First-principles data

We ran DFT (PBE) on a (11-20)-oriented surface of rhombohedral Pb3Si5 (space group R3m) (8.6 Å film) and found that its avg. NN distance r_NN is 2.558 Å, its slab thickness between the outermost nuclei is 7.688 Å and its shortest interatomic distance is 2.314 Å.